Compound  Symmetry  Functional  Compression modulus [GPa]
intermetallic Pt2AuAl  P4/mmm  r2SCAN meta-GGA  199